Simulation summary

compound; symmetry; theory; remark; result
Bi2Te2Se on In2Se3-oct; -; r2SCAN+rVV10; -; "E_bind 13.9 meV Å⁻²; d_interlayer 3.48 Å; interface dipole -0.216 eV"
BAs(110) with a hexagonal La(0001) overlayer; -; r2SCAN+rVV10; -; "shortest interatomic distance across the interface 2.49 Å; interface dipole -1.75 eV"
InP/Hg0.3125Cd0.6875S0.9375Se0.0625 heterojunction on InP(110); -; HSE06+SOC; -; "barrier height for holes going from InP to Hg0.3125Cd0.6875S0.9375Se0.0625 0.587 eV; theoretical band gap E_g of InP 1.38 eV; theoretical band gap E_g of Hg0.3125Cd0.6875S0.9375Se0.0625 1.44 eV"
CdCl2 on Bi2Te3; -; HSE06 with r2SCAN's spin-orbit shift; -; theoretical band gap E_g of CdCl2 5.39 eV
P63/mmc CuScO2(11-20) on P4/nmm SrHCl(001); -; r2SCAN+rVV10; -; "work of separation 0.512 J/m^2; shortest interatomic distance across the interface 2.56 Å; interface dipole -0.395 eV"
TiO2(101) [P42/mnm] with a ZrTe2(0001) overlayer; -; r2SCAN+rVV10; this method failed a lab check: work of separation; work of separation 0.293 J/m^2
C2/m MnPS3(001) on 4H SiC(10-10), fit 3; -; r2SCAN+rVV10 with HSE06 band edges; -; "barrier height for holes going from MnPS3 to SiC -0.480 eV; barrier height for electrons going from SiC to MnPS3 -0.634 eV"
barium zirconium borate (BaZr(BO3)2); R-3; r²SCAN; -; magnetic moment per atom 0.00 μB per atom
Ge0.9375Sn0.0625/MgS0.75Se0.125Te0.125 on In0.3125Ga0.6875As(110); -; HSE06+SOC; this method failed a lab check: barrier for electrons; barrier height for electrons going from Ge0.9375Sn0.0625 to MgS0.75Se0.125Te0.125 0.745 eV
Ca3AsCl3; Pm-3m; r²SCAN; -; "G-modulus 28 GPa; Young's modulus 69 GPa"
AgScO2(01-12) with a RbCl(100) overlayer; -; r2SCAN+rVV10; -; "work of separation 0.460 J/m^2; shortest interatomic distance across the interface 2.74 Å; interface dipole -0.885 eV"
CaI2/In2Se3-tet vdW heterojunction; -; HSE06 with r2SCAN's spin-orbit shift; -; "theoretical band gap E_g of In2Se3-tet 1.50 eV; theoretical band gap E_g of CaI2 4.65 eV"
F-43m AlAs(110) on Pm-3m BaSnO3(110), fit 4; -; r2SCAN+rVV10 with HSE06 band edges; -; "barrier height for holes going from AlAs to BaSnO3 2.29 eV; barrier height for electrons going from BaSnO3 to AlAs 1.68 eV"
GaF3(10-14) with a Si2CN4(100) overlayer; -; r2SCAN+rVV10; -; "work of separation 1.56 J/m^2; shortest interatomic distance across the interface 1.61 Å; interface dipole -1.32 eV"
Au(111)/Ag2ZnSiS4(010) interface; -; r2SCAN+rVV10 with HSE06 band edges; this method failed a lab check: a barrier's change between two metals on one substrate; "φ_Bn 1.59 eV; φ_Bp 1.39 eV"
TiW3N4; Pm-3m; r²SCAN; -; theoretical bandgap energy 0.00 eV
WSSe on Mo0.25W0.75S2; -; HSE06 with r2SCAN's spin-orbit shift; -; "theoretical band gap E_g of Mo0.25W0.75S2 2.05 eV; theoretical band gap E_g of WSSe 1.90 eV"
AgIn5Se8(001) with an YPt3(100) overlayer; -; r2SCAN+rVV10; this method failed a lab check: work of separation; work of separation 1.65 J/m^2
Cu2WS4/BiClTe vdW heterojunction; -; r2SCAN+rVV10; -; "E_bind 11.6 meV Å⁻²; d_interlayer 3.42 Å; interface dipole 0.0361 eV"
single-layer InSe contacted by Au(110); -; r2SCAN+rVV10; -; "rigid work of separation 0.660 J/m^2; out-of-plane spacing between the 2D layer and the electrode 2.47 Å; contact work function 5.00 eV; shift of the vacuum level caused by the 2D overlayer -0.587 eV"
SrGa2O4; P21/c; derived from HSE06 and from an estimate of the branch point (r2SCAN); -; shifted CNL position E_CNL − E_C -1.137 eV
film of amorphous Ta0.8Ti0.2O2.4 on 4H-SiC; -; r2SCAN with hybrid band edges; a learned potential made the glass; hole injection barrier 2.11 eV
CuInS2(110) with a KAs(001) overlayer; -; r2SCAN+rVV10; -; "work of separation 0.717 J/m^2; shortest interatomic distance across the interface 2.70 Å; interface dipole -3.03 eV"
Mg2NF(001) with an Al(100) overlayer; -; r2SCAN+rVV10; this method failed a lab check: work of separation; work of separation 1.00 J/m^2